Calculated properties

Calculations on Al3BN4 in Cmc21 with PBE+D3(BJ) yield an electron effective mass of 0.57 electron masses.

Calculations on AlPb2NbO6 in Pmm2 (in the unit cell of ScPb2NbO6) with MS2 (remark: doubtful) yield an electron effective mass of 1.30 electron masses.

Calculations on 14H-silicon carbide ((10-10) in-plane biaxial strain of +0.5%) with r2SCAN yield an electron effective mass of 0.47 electron masses. Experimentally, unstrained SiC (α, wurtzite, P63mc) has an electron mass of 0.6 m_e.

Calculations on Zr4HfO10 in R-3m with r2SCAN yield an electron effective mass of 0.91 electron masses.

With PBEsol, we obtain for Pb2TiSnO6 in Pmm2 (shear strain of +5.4% between the [010] and [001] directions) an electron effective mass of 0.57 electron masses.

With PBEsol, we obtain for BaSrTi2O6 in Fm-3m (-1.2% biaxial strain in the (001) plane) an electron effective mass of 0.55 electron masses.

With PBE, we obtain for HfZr3O8 in P-4m2 ((001) in-plane biaxial strain of +0.8%) an electron effective mass of 0.85 electron masses.

Calculations on SrAl2HfO6 in P4/mmm with PBEsol yield an electron effective mass of 0.56 electron masses.